formula, space group, case, method, d(In–O) for the 7th nearest O atom [Å], bond-stretching force constant k between In and its 7th closest O atom [eV/Å²]
monoclinic hafnium oxide, #14, "In substituting for Hf (InHf), charge state -1", DFT-PBEsol, 2.35, 0.4